SrCaTe2 (space group P4/mmm), (110) surface, 12.9 Å film by r2SCAN → average nearest-neighbor distance 3.215 Å, film thickness measured between the outermost atomic centers 10.13 Å, separation of the closest pair of atoms 3.116 Å